First-principles data

underdense amorphous InGaZnO₄ of density 4.75 g/cm³, O atom (neighbours Ga at 1.88 Å (which has 4 O), Ga at 1.90 Å (4 O), In at 2.07 Å (4 O); 2.77 Å from the defect) at an O vacancy (charge +1; the missing O was bonded to 3 In; nearest metals In at 2.0 Å, In at 2.2 Å, In at 2.3 Å, Ga at 3.3 Å and Ga at 3.7 Å) / HSE06 on r2SCAN geometries (remark: a learned potential made the glass; this form is never the stable one in HSE06) / integrated s spin density within the atom's PAW sphere: 0.012 electrons / p-orbital spin population in the atom's PAW sphere: 0.051 electrons